{"compound": "reaction Sc(Me-amd)Cp2* → Sc(cyclo[CCHCHCHCH])(Me-amd)(Cp)* + H* on Al/Sc-terminated Al3Sc(111) precovered with 2.5 CH3CH(CH2)CH3 per nm²", "system": "2.03 nm² cell, Me-amd: N,N'-dimethylacetamidinate", "method": "optB88-vdW//rev-vdW-DF2", "remark": "the same calculation in rev-vdW-DF2 missed its lab check on clean surfaces' barriers", "activation energy (Ea) relative to the adsorbed reactant state [eV]": 1.37}
{"compound": "RuCl2(CO)3(a) → RuCl(CO)3(a) + Cl(a) on the Ru(0001) surface with a preadsorbed zinc density of 15.7 atoms/nm²", "system": "in-plane cell area 1.02 nm²", "method": "rev-vdW-DF2", "remark": "this method missed its lab check on clean surfaces' barriers", "apparent activation energy relative to the gas-phase reactant [eV]": -2.09, "transition-state destabilization relative to the clean surface, both energies referenced to the gas (positive = less stable) [eV]": 2.71}
{"compound": "one P atom on suspended 1H-WS2 monolayer with a closest-spaced top–bottom pair of S vacancies", "system": "at the transition state for permeation", "method": "RPBE-D3(0) on r2SCAN+rVV10 geometries", "remark": "bonds of the sheet break open", "magnetic moment from the integrated net spin density [μ_B]": 1}
{"compound": "SiO2 on Si0.75Ge0.25(001) strained to Si", "system": "Si dangling bond (backed by two Si and one Ge, a centre of the Pb family) with added S near the interface, 0.9 Å into the Si0.75Ge0.25 from interface 1", "method": "HSE06", "remark": "one site in one model", "net spin polarization N↑ − N↓ in charge state 0 [μ_B]": 1, "length of the shortest bond formed by the S atom, with Si, charge state 0 [Å]": 2.033, "IAO-based partial atomic charge on S at total charge 0 [e]": -0.36, "largest atomic Hirshfeld spin population, on S, charge state 0 [μ_B]": 0.46}
{"compound": "diamond-cubic germanium", "space_group": "Fd-3m, No. 227", "system": "H_i center, at the measured lattice, charge 0, spin 1/2, about D3d symmetry, nucleus: Ge with 4 Ge at 2.45 Å, 6.95 Å from the atom with the most spin, mean of 6 alike", "method": "DD-PBE0 on HSE06 geometries", "remark": "this charge is never the stable one; probably depends on the cell's size", "spin density integrated over the atom's Voronoi cell [electrons]": 0.004}
{"compound": "Zn interstitial near the interface of noncrystalline SiO2 on noncrystalline InGaZnO4 (model 2)", "system": "6.6 Å into the amorphous InGaZnO4 from interface 2, bonded to 4 O at charge +2", "method": "HSE06", "remark": "one site in one model; the defect moves or rebonds away from this site", "net spin polarization N↑ − N↓ in charge state +2 [μ_B]": 0.00, "length of the shortest bond formed by the Zn atom, with O, charge state +2 [Å]": 1.874, "IAO-based partial atomic charge on Zn at total charge +2 [e]": 1.53}
{"compound": "Ge-doped polar orthorhombic Hf0.25Zr0.75O2 (Pca2₁) with Ge on 3.12% of cation sites", "system": "0 GPa, one Zr24Hf7GeO64 quasirandom supercell, spatially uniform +P to −P switching, cross-plane oxygen motion through Pbcm", "method": "r2SCAN+rVV10", "transition-state cell volume normalised by the number of cation sites [Å^3]": 32.69, "calculated bandgap (at the transition state) [eV]": 4.2}
{"compound": "stepped Al(100) surface with a single Bi adatom at a close-packed step", "method": "RPBE", "remark": "the same calculation in r2SCAN+rVV10 missed its lab check on barriers", "terrace hopping barrier, upper terrace [eV]": 0.539, "activation energy for adatom hopping along the foot of the step [eV]": 0.329, "E_hop for descent over the step (from the upper edge) [eV]": 0.737, "Ehrlich–Schwoebel barrier for hopping (step-descent saddle energy minus terrace saddle energy) [eV]": 0.182, "activation energy for step descent via the exchange mechanism, starting at the upper edge [eV]": 0.961, "ΔEES for the exchange mechanism, ETS(descent) − ETS(terrace) [eV]": 0.406}
{"compound": "α-quartz SiO2(0001) with 9.7 geminal silanols per nm², after 6.3 exchanges per nm² of OH for F", "system": "one impact of a neutral 50 eV Ar atom, incident along the normal, on a line that passes 0.42 Å from F at the top and 1.70 Å from H 0.1 Å below the top, slab at 0 K, depths below the host's highest atom, negative above it", "method": "r2SCAN molecular dynamics", "remark": "the total energy wasn't well conserved; one trajectory, not a mean", "projectile's kinetic energy 0.8 fs into the simulation [eV]": 50.01, "projectile's kinetic energy 5 fs into the simulation [eV]": 49.85, "projectile's kinetic energy 9.2 fs into the simulation [eV]": 48.00, "projectile's kinetic energy 13.5 fs into the simulation [eV]": 36.20, "projectile's kinetic energy 16.2 fs into the simulation [eV]": 23.31, "projectile's kinetic energy 20.2 fs into the simulation [eV]": 11.96}
{"compound": "clean Pt(111)", "system": "ordered monolayer of the carboxylic acid C13H26O2 (R-COOH → RCOO* + ½ H2, R = dodecyl), coverage 4.28 molecules nm⁻², 2 per surface cell", "method": "r2SCAN+rVV10 on rev-vdW-DF2 geometries", "remark": "this kind of calculation missed its lab check; such changes were mostly too negative", "work function shift relative to the uncoated surface [eV]": -2.07}
{"compound": "AlClI2 on the Al/Cu-terminated (101) facet of the θ phase of CuAl2", "method": "rev-vdW-DF2", "remark": "this method missed its lab check on binding energies; some starts fell apart, so it may be short-lived", "ΔG_ads (harmonic approximation, 200 °C, 10 Pa) [eV]": -0.55, "ΔG_ads (harmonic approximation, 300 °C, 10 Pa) [eV]": -0.29, "ΔG_ads (harmonic approximation, 400 °C, 10 Pa) [eV]": -0.04}
{"compound": "amorphous HfO2 on amorphous InGa3Zn2O8", "system": "O atom (bonded to 3 Hf at 2.01 to 2.17 Å; 3.9 Å from the defect's centre; 3.0 Å into the amorphous HfO2 from the interface) at an O vacancy with added 2 F (charge 0; 0.3 Å into the amorphous HfO2 from the interface) in a stack", "method": "r2SCAN ΔSCF on HSE06 geometries", "remark": "atoms' shifts narrowly missed their lab check; one small model of the interface", "EB − ⟨EB⟩ for O 1s (average taken inside the amorphous HfO2 without the defect) [eV]": -0.15}